Calculated properties

PBEsol on r2SCAN geometries gives Sn diffusing by the vacancy mechanism in niobium diboride (NbB$_{2}$) [P6/mmm] (on Nb's site, paired with a vacancy of Nb) (remark: the same calculation in r2SCAN missed its lab check) a diffusion activation energy at constant vacancy concentration of 4.79 eV. optB88-vdW//rev-vdW-DF2 gives the reaction TiF4* → TiF3* + F* on Si-terminated C54-TiSi2(111) precovered with 17.6 H per nm² (1.36 nm² cell) (remark: the same calculation in rev-vdW-DF2 missed its lab check on clean surfaces' barriers; the surface itself rearranges; the layer has a lower arrangement that the search missed; the layer rearranges into a higher form than its reference, and a lower one may exist; the search may have missed a lower arrangement of the layer; may include a further rebuilding of the surface) an E$_{a}$ from the adsorbed reactant of 0.92 eV. r2SCAN+rVV10 gives the etch step (*N)2SiF2 + HF(g) + H2O(g) → (*N)SiF3 + *NH + H2O(g) (HF breaking the Si-N back bond, with H2O as the proton's relay; once the site has reacted with 1 HF) on amorphous Si$_{3}$N$_{4}$ functionalized with NH$_{2}$ (4.3/nm²) and NH (4.3/nm²) (at the Si that starts bonded to F at 1.59, F at 1.60, N at 1.71 and N at 1.73 Å, whose 1.71 Å bond breaks, 1.16 nm² cell) (remark: not checked against measurements; a better way to the gas may need less; its edge-sharing tetrahedra may be unusually reactive; one patch of a glass that a learned potential made; one site of one small amorphous model; the surface is metastable, as it has a lower form) an E$_{des}$ of the gaseous product of 0.47 eV. DD-r2SCAN gives the (Y$_\text{Al}$ + Hf$_\text{Al}$) complex in wurtzite aluminum nitride (in its lowest form at each charge) (remark: not checked against measurements) an algebraically smallest eigenvalue of P$_{ij}$, the elastic dipole tensor, in the 0 charge state (positive if the crystal expands) of 26.9 eV, a middle principal value of the elastic dipole tensor P$_{ij}$ at q = 0 (positive = expands the crystal) of 31.8 eV and a largest principal value of the elastic dipole tensor in charge state 0 (positive for lattice expansion) of 34.2 eV. ωB97X-D3(BJ) predicts that the reactant complex of the gas-phase protolysis Nb(OH)2Cl3 + H2O → Nb(OH)3Cl2 + HCl (singlet) has a H–Cl distance (bond formed in the reaction) of 2.68 Å and a Mayer bond order of the new H–Cl bond made by the reaction of 0.00. DFT (LDA) predicts that P42/nmc-phase Hf$_{0.5}$Zr$_{0.5}$O$_{2}$ whose cation sites are 3.12% Be and whose O sites are 1.56% vacant, the vacancies compensating the dopant (clamped to the polar phase's (001) plane at 0% biaxial strain, in its own lowest orientation, one quasi-random Zr16Hf15BeO63 cell) (remark: the same calculation in r2SCAN+rVV10 missed its lab check; the tetragonal cell is distorted, and is tetragonal only on average) has an energy relative to the polar o-phase (Pca2_1) film of 12.0 meV per formula unit. LAK on r2SCAN geometries predicts that a Zn atom (bonded to 5 O; 3.24 Å from the defect) at an O vacancy (charge 0; the missing O was bonded to 2 In, 1 Ga and 1 Zn; nearest metals Zn at 1.5 Å, Ga at 1.6 Å, In at 2.7 Å, In at 2.7 Å and Zn at 3.2 Å) in amorphous 2:1:2 indium-gallium-zinc oxide (remark: such values missed their lab check; a learned potential made the glass) has a C_Q(⁶⁷Zn) of -5.6 MHz. PBE0-D3(BJ)/SMD//B3LYP-D4 gives Ga–N bond cleavage in GaCl$_{2}$(H$_{2}$O)-NHGa(OH)$_{2}$(H$_{2}$O) (a cluster model of GaN) by H$_{3}$PO$_{4}$ in aqueous solution (3 further explicit waters, etchant at 1 mol/L, a path on which the metal first binds the new group) (remark: this method missed its lab check; the metal has fewer neighbors than in many solids, so may react far more easily than its film; the metal may hold too few waters; ωB97M-V's barriers on metals are below measured ones; forms with a further bridge, which can be much lower, were left out) an effective activation Gibbs energy at 25 °C (maximum rise above the lowest preceding minimum, reactants included) of 63.5 kJ/mol and a log₁₀(k$_{TST}$/s⁻¹) per bond (25 °C, [etchant] = 1 M) of 1.7. RPBE//rev-vdW-DF2 predicts that N$_{2}$O on Mo(110) at an initial Cp coverage of 2.3 nm⁻² (1.75 nm² cell) (remark: the same calculation in rev-vdW-DF2 missed its lab check on clean surfaces; an adsorbed state may be short-lived; it may split as it lands) has a binding energy to the surface (negative if bound) of -1.96 eV. HSE06 ΔSCF on r2SCAN+rVV10 geometries gives a surface Hf atom (bonded to 5 O, and to F of the adsorbate; 0.9 Å below the adsorbate-free surface's top heavy atom; one of 2 alike) beside reacted XeF2 (split into Xe (on Hf) and 2 × F (on Hf)) on clean monoclinic HfO$_{2}$(001) surface (coverage 0.95 per nm²) (remark: its lab check passed, but had no case like this; the surface is metastable, as it has a lower form; other products may be lower; less sure for a transition metal in a compound) a Hf 4f7/2 chemical shift referenced to the substrate's own Hf 4f7/2 line of -0.17 eV. G0W0@r2SCAN + r2SCAN relaxation energies gives the point defect Ti$_\text{i}$ in ordered Mg$_{0.25}$Zn$_{0.75}$Se [P$\bar{4}$3m] (an ordered alloy) (remark: a lower state may be missing; less sure for a partly filled d or f shell; a charge may not be stable; an unsure finite-size correction; the host's gap may be too narrow; not converged with the cell's size; not checked against measurements) an ε(+3/+4) − E$_{v}$ of 0.53 eV. PBEsol ΔSCF on r2SCAN+rVV10 geometries gives a C atom (in C3CoNO4; bonded to O, and to O and Ir of the surface) of reacted Co(CO)3(NO) (split into C2CoNO3 (on Ir) and CO (on Ir and O)) on Ir(111) with one fcc-bound O atom per four top-layer Ir atoms (2×2 periodicity) (coverage 0.98 per nm²) (remark: not checked against measurements; other products may be lower) a C 1s CLS with the bare substrate's work function added, vs. gaseous Co(CO)$_{3}$(NO) (C site bonded to O and Co) of -1.51 eV. LAK on r2SCAN geometries predicts that BAs (F-43m) with 6.25% of the B atoms replaced by Mg (2.3×10²¹ cm⁻³) (periodic array of neutral dopants, at the undoped r2SCAN lattice, no spin-orbit coupling) (remark: not checked against measurements) has an rms hole–defect scattering matrix element of the dopant multiplied by supercell volume Ω, for q = 0.93 Å⁻¹ at 0.52 eV from the valence band maximum of 160 eV Å³. ωB97X-D3(BJ) gives the transition state of the gas-phase protolysis NiCp2 + PH3 → Ni(PH2)Cp + CpH (triplet path) a distance between the Ni and C atoms of the bond being broken of 2.41 Å, a Mayer bond order (MBO) of the Ni–C bond being broken of 0.64, a distance between the H and P atoms of the bond being broken of 1.77 Å, a Mayer bond order (MBO) of the H–P bond being broken of 0.42, a forming Ni–P bond length of 2.27 Å and a Mayer's bond order for the nascent nickel-phosphorus bond of 0.81. PBEsol on HSE06 geometries predicts that the point defect Ni$_\text{Zr}$ in monoclinic zirconia [P2$_{1}$/c] (charge +1, spin 1/2, about C1 symmetry, nucleus: Zr with 7 O at 2.04 to 2.42 Å, 2.42 Å from the atom with the most spin) (remark: hardly checked against measurements for such a metal; a lower, rearranged state exists; the isotropic part lacks core polarization) has a ⁹¹Zr dipolar hyperfine term T (A∥ = a$_{iso}$ + 2T) of 0.17 MHz. r2SCAN+rVV10//rev-vdW-DF2 predicts that Ru/Si-terminated CsCl-type RuSi(110) precovered with 14.4 Si per nm², with CH$_{3}$CC adsorbed (0.97 nm² cell) (remark: the same calculation in rev-vdW-DF2 missed its lab check on clean surfaces) has a formation energy (reference species: CH$_{4}$(g), H$_{2}$(g)) of 3.97 eV and a weakening of adsorption relative to the clean surface (positive if weaker) of 0.06 eV. r2SCAN+rVV10 with HSE06 band edges predicts that the point defect Ca$_\text{Ge}$ in ordered GeSe$_{0.25}$S$_{0.75}$ [P$\bar{1}$] (an ordered alloy, on the 2i site with 3 S neighbours at a mean 2.44 Å) has a single stable charge state of the dopant of 0.00 e. DFT (r2SCAN) predicts that an O atom (bonded to 4 In; 3.41 Å from the defect) at interstitial H (charge -1; as a hydroxyl; nearest metals In at 2.6 Å, In at 2.8 Å, In at 2.8 Å, In at 2.8 Å and In at 2.8 Å) in amorphous InZnO_x (In/Zn = 5/1) (remark: not checked against measurements; a learned potential made the glass; it may ionize in a larger cell; metals trap two of the electrons, and in HSE06 such forms are almost never as stable as charge +1; includes a lasting rearrangement of the glass; without the cell's charged background, about 0.2 eV higher per unit of positive charge; with the core hole its sign may differ) has an O 1s binding energy shift in the initial-state approximation, relative to the O mean in the pristine film of 0.09 eV and an O 1s binding energy shift in the initial-state approximation, relative to the same atom without the defect of 0.08 eV. hybrid DFT (HSE06) predicts that the (V$_\text{O}$ + Ge$_\text{Si}$) complex in alpha-quartz silica [P3$_{2}$21] (net spin 1 μB at charge -1 and 0 μB at charge -2) (remark: the same atoms are lower as another defect; such values missed their lab check) has an emission bandwidth at 0 K for hole capture by a center of charge -2 of 0.60 eV. r2SCAN ΔSCF gives an O atom (neighbours Ga at 1.80 Å (which has 4 O), Zn at 1.89 Å (4 O), Zn at 1.98 Å (4 O)) in amorphous Ga-Zn oxide (Ga:Zn = 1:5) (defect-free, quenched sample 3) (remark: not checked against measurements; a learned potential made the glass) an O 1s core-level binding energy shift relative to the O average in the defect-free film of -0.35 eV. PBE0-D3(BJ)//ωB97X-D3(BJ) gives the gas-phase ion-pair formation e⁻ + Ru(NMe2) → Ru⁻ + NMe2⁺ (rearranged) + e⁻ (remark: not checked against measurements; an atom's spin-orbit lowering may be too small) a reaction threshold energy from thermochemistry at 0 K of 7.30 eV. ωB97M-V/SMD//B3LYP-D4 with 12 explicit outer waters and a learned potential's vibrations gives the aqueous conversion of [Ce(C2H3O2)2(H2O)6]²⁺ (bicapped square antiprismatic, singlet, ligand bound by 4 carboxyl O) to [Ce(C2H3O2)2(H2O)5]²⁺ (capped square antiprismatic, singlet, ligand bound by 4 carboxyl O) (balanced by liquid water; ligand, in any protonation state: acetate) (remark: not checked against measurements; unsure by about 10 kJ/mol) a standard Gibbs free energy change at 25 °C of 1.0 kJ/mol. LAK on r2SCAN geometries predicts that an H atom (of a hydroxyl; nearest O at 0.970 and 2.46 Å; its O has Ga at 1.91 Å (which has 4 O), In at 2.28 Å (5 O), In at 2.61 Å (6 O)) at interstitial H (charge -1; as a hydroxyl; nearest metals Ga at 2.4 Å, In at 2.7 Å, In at 2.7 Å, In at 2.9 Å and In at 3.1 Å) in amorphous In-Ga-Zn oxide (In:Ga:Zn = 4:1:1) (remark: such values missed their lab check, which had only other elements; a learned potential made the glass; metals trap two of the electrons, and in HSE06 such forms are almost never as stable as charge +1; includes a lasting rearrangement of the glass) has a quadrupolar coupling C_Q(²H) of 0.293 MHz and an asymmetry parameter of the nuclear quadrupole interaction of 0.05. HSE06 on r2SCAN geometries predicts that a Zn atom (bonded to 4 O at 1.93 to 2.00 Å) in amorphous Ga-Zn oxide (Ga:Zn = 2:1) (defect-free, quenched sample 5) (remark: such values missed their lab check; a learned potential made the glass; the sign means little, as η is near 1) has a C_Q(⁶⁷Zn) of -8.6 MHz.